DFT results

When Mn2Rh3Si (Cmmm, orthorhombic) is calculated with r2SCAN, the calculated band-gap energy is 0.00 eV.
When ordered Mg0.4Cd0.6S0.4Se0.6 (Cm, monoclinic) is calculated with PBEsol+D3(BJ), the calculated band-gap energy is 1.08 eV.
We ran HISS+SOC on the (11-20) surface of LaAlSi2 (P-3m1) (6.2 Å film) and found that its calculated band-gap energy is 0.00 eV.
We ran HSE06 on a thin film exposing the (001) face of Rb2HgGeSe4 (slab thickness of about 14 Å, indexed in the ordered cell, Se atoms nearest the surface replaced with Te) (remark: doubtful: the cells may differ in a second way, such as a distortion that only some of them made, so their differences needn't come from the stated change) and found that its calculated band-gap energy is 1.36 eV.
When the (1 0 0) face of CuZn2Al (Pmmn, orthorhombic) (4.3 Å thick) is calculated with HISS, the calculated band-gap energy is 0.00 eV.
We ran LDA on the (0001) surface of Ir2CuAl4 (R-3m) (13.3 Å film) and found that its calculated band-gap energy is 0.00 eV.
We ran r2SCAN on GdCu2Si2 (I4/mmm) and found that its calculated band-gap energy is 0.00 eV.
We ran HSE06 on the (1 1 0) face of SrTiF6 (strontium hexafluorotitanate) (Fm-3m, cubic) (9.1 Å thick) and found that its calculated band-gap energy is 5.32 eV.
When the (001) surface of SrAgVTe3 (P21/m) (9.4 Å film) is calculated with r2SCAN, the calculated band-gap energy is 0.00 eV.
We ran HISS+SOC on the (001) surface of MgGaAs (C2) (15.0 Å film) (remark: doubtful: the cells may differ in a second way, such as a distortion that only some of them made, so their differences needn't come from the stated change) and found that its calculated band-gap energy is 0.00 eV.
We ran HSE03 on the (1 0 0) face of Pd4Au5 (I4/mmm, tetragonal) (12.8 Å thick) and found that its calculated band-gap energy is 0.00 eV.
We ran LDA on ordered ScZrFeSi1.5Ge0.5 (Cm, monoclinic) and found that its calculated band-gap energy is 0.00 eV.